Simulation summary

Q: What does EV93 give for SnSbSe3 in No. 148?
A: The optical transition energy (median) is 3.127 eV.

Task: estimate the MACE-MPA-0 (machine-learned potential) result for CoGa2 in No. 139 (remark: without LO-TO splitting).
Answer: top zone-centre optical mode 268 cm⁻¹

Task: estimate the optPBE-vdW result for delafossite LaCuO2 in No. 166.
Answer: calculated largest energy gap near the Fermi level 2.654 eV and calculated ε(lowest unoccupied) − ε(highest occupied) 2.654 eV

Q: What does GLLB-SC give for ZrSHCl in No. 160?
A: The CBM effective mass is 1.06 m_e.

Q: What does r2SCAN+rVV10 give for ZnAl in P4/nmm (remark: doubtful)?
A: The DOS near EF (about ±0.4 eV) is 0.318 states/eV per atom.

Task: estimate the N12 result for a neutral C interstitial in BaPdCuSb2 in P4/nmm (30-atom cell).
Answer: DOS near EF (about ±0.4 eV) 0.414 states/eV per atom

Task: estimate the GGA-PBEsol result for Hf2TiSiC4 in No. 156.
Answer: bulk modulus K 167 GPa

Q: What does DFT-LDA give for Ba3In2As2P2 in Cm (remark: doubtful: it includes the strain energy of another functional's geometry)?
A: The formation enthalpy is -0.86 eV/atom.

Q: What does DFT-LDA give for the FePt4(100) surface in No. 87 (12.2 Å slab)?
A: The total magnetic moment per atom is 0.78 Bohr magnetons per atom.

Q: What does HSE give for RbK3Na2Li2Te4 in No. 42?
A: The excess enthalpy over a mechanical mixture of P-4m2 K2NaLiTe2 and P-4m2 Rb2NaLiTe2 is 2.013 meV/atom.

Task: estimate the r²SCAN result for the Hf2Co2Zn(010) surface in No. 71 (10.3 Å slab).
Answer: DOS near EF (about ±0.2 eV) 0.762 states/eV per atom

Q: What does GGA-PBEsol give for Pb substituting for Tl in NaMoTl2F6 in Fm-3m (1 in 6) (remark: doubtful: the moment doesn't fit the electron count, so bands are partly filled on this k-mesh)?
A: The net magnetic moment of the simulation cell (spin only) is 9.041 μ_B and the largest atomic spin magnetic moment is 1.883 μ_B.